DFT results

Formula, Theory, Remark, Common logarithm of an upper bound on the high-pressure-limit rate constant in s⁻¹ at 200 °C, Common logarithm of an upper bound on the high-pressure-limit rate constant in s⁻¹ at 300 °C, Common logarithm of an upper bound on the high-pressure-limit rate constant in s⁻¹ at 400 °C
gas-phase reaction Fe(CO)4(N2) → Fe(CO)3(N2) + CO, a collision-limit estimate on ωB97M(2)//PBE0-D3(BJ), not checked against measurements; far from the other functionals; a ground state's spin is unsure, -3.8, 0.3, 3.2
gas-phase reaction ZrEtCl3 → ZrCl3 + Et, a collision-limit estimate on r2SCAN-D4//PBE0-D3(BJ), not checked against measurements, -9.6, -4.6, -1.1